Computed values

Q: What does GGA-PBEsol give for PbGe2S6 (space group No. 43)?
A: The mean atomic volume is 27.1 Å3/atom.

Task: estimate the r²SCAN result for CuAg2C3N3Se2S (space group No. 8).
Answer: mean atomic volume 22.2 Å3/atom

Q: What does r²SCAN give for Ba3SrNb2O9 (space group No. 164) (+2.4% (0001) biaxial strain)?
A: The total energy per atom referenced to zero strain is 10.22 meV atom⁻¹ and the half-trace of the in-plane stress tensor (compression negative) is 4.328 GPa.

Q: What does GGA-PBEsol give for TiNbMoZn (space group No. 99) (-2% strain applied along the [001] axis)?
A: The lowest zone-center optical phonon frequency (negative if imaginary) is 150.7 1/cm.

Q: What does SG4 give for Li2ZnCl4 (space group No. 111)?
A: The maximum zone-centre phonon frequency ω_max of the modelled cell is 361.4 1/cm.

Task: estimate the MACE-MPA-0 (machine-learned potential) result for LaNi2Si (space group R-3m).
Answer: formation enthalpy -0.66 eV per atom

Task: estimate the GGA-PBEsol result for Ta2Se3 (space group P21/m) (-1% biaxial strain in the (010) plane).
Answer: mean atomic volume 19.1 Å3/atom

Task: estimate the GGA-PBEsol result for InAl2BP4 (space group No. 160) (under 8 GPa).
Answer: lattice parameter a 3.648 Å, c-axis length 37.17 Å, ρ_calc 3.530 g cm⁻³, average distance from each atom to its closest neighbor 2.193 Å, d_min(In–first shell) 2.400 Å and longest In–X distance (X = first-shell neighbor) 2.457 Å

Task: estimate the r²SCAN result for Ga3Al2N5 (space group No. 44).
Answer: static relative permittivity 9.1

Q: What does HSE06 give for In2Ga3P4Sb (space group No. 160)?
A: The formation enthalpy is -0.33 eV per atom.

Task: estimate the MS1 result for rhombohedral LaAlO3 (-1.6% strain applied along the [0001] axis).
Answer: theoretical band gap 4.53 eV
In the lab, unstrained LaAlO3 (perovskite, R-3c) shows a band gap of 5.6 eV.

Task: estimate the PET-OMat-S (machine-learned potential) result for Ir3RhCu (space group No. 8).
Answer: bulk modulus B 267 GPa

Task: estimate the HSEsol result for NaYSeTe (space group I212121) (-0.8% biaxial strain in the (001) plane).
Answer: theoretical band gap 3.09 eV

Task: estimate the MACE-MPA-0 (machine-learned potential) result for Sc4As3S (space group No. 65).
Answer: mean atomic volume 20.0 Å3/atom

Task: estimate the MACE-MPA-0 (machine-learned potential) result for Sr5In (space group No. 155).
Answer: lowest zone-center optical phonon frequency (negative if imaginary) -29.05 1/cm

Task: estimate the PET-OMat-S (machine-learned potential) result for Sr3Ca3CoCu2Al3 (space group No. 8) (under 2 GPa).
Answer: lowest zone-center optical phonon frequency (negative if imaginary) 70.16 1/cm